According to LAK on r²SCAN geometries, a Ga atom (bonded to 5 O; 3.86 Å from the defect) at interstitial H (charge +1; as a hydroxyl; nearest metals Zn at 2.4 Å, Ga at 2.6 Å, In at 2.7 Å, Ga at 2.9 Å and Ga at 3.3 Å) in amorphous 1:4:1 indium-gallium-zinc oxide (remark: such values missed their lab check; a learned potential made the glass) has a ⁷¹Ga quadrupolar coupling constant C_Q of -26.2 MHz. At the r²SCAN with semicore states level, an O atom (bonded to 3 In and 1 Zn at 2.06 to 2.26 Å) in amorphous 3:1:1 indium-gallium-zinc oxide (quenched sample no. 6, free of defects) (remark: such values missed their lab check; a learned potential made the glass) shows a ¹⁷O quadrupolar coupling constant C_Q of 2.18 MHz.